We ran SOGGA on the (110) surface of PbClBr [Pnma] (7.8 Å film) and found that its computed band gap is 3.3 eV.